MgSc2O4 [R3m] / r²SCAN+D3(BJ)-ATM / ΔHf: -3.52 eV atom⁻¹
NbZnCu4 [F-43m] / PET-OMat-S (machine-learned potential) / ΔHf: 0.10 eV atom⁻¹
fergusonite yttrium orthoniobate [C2/c] / TPSS (remark: doubtful: it includes the strain energy of another functional's geometry) / ΔHf: -3.11 eV atom⁻¹
FrNa2I2Br [Cm] / DFT (r2SCAN) / ΔHf: -1.71 eV atom⁻¹
CuAuTi4 [P4/mmm] / DFT (LDA) (remark: doubtful: it includes the strain energy of another functional's geometry) / ΔHf: -0.24 eV atom⁻¹
SrK2SiO4 [I-42m] / hybrid DFT (HSE06) / ΔHf: -2.40 eV atom⁻¹
LaAuSb [P3m1] / hybrid DFT (HSE06) / ΔHf: -1.06 eV atom⁻¹
PbAuAsO4 [P-1] / r²SCAN+rVV10 / ΔHf: -1.15 eV atom⁻¹
AlClBr2 [P1] / MACE-MPA-0+D3(BJ) (machine-learned potential) / ΔHf: -1.52 eV atom⁻¹
PbSnPt2Mg4Sr2 [Amm2] / optB88-vdW / ΔHf: -0.61 eV atom⁻¹
Tl2YLuTe3S [Pm] / optB88-vdW (remark: doubtful: it includes the strain energy of another functional's geometry) / ΔHf: -1.20 eV atom⁻¹
Ac4N2SeO2 [C2/m] / MACE-MPA-0 (machine-learned potential) / ΔHf: -2.10 eV atom⁻¹
BiLaRb2Te4 [P2/m] / vdW-DF3-opt1 / ΔHf: -1.08 eV atom⁻¹
TiHfSi2C4 [P3m1] / DFT-PBEsol / ΔHf: -0.05 eV atom⁻¹
Pb5Si2C [P3m1] / DFT-PBEsol / ΔHf: 0.58 eV atom⁻¹
Sn4Sr2Te5S [C2/m] / optB88-vdW / ΔHf: -0.84 eV atom⁻¹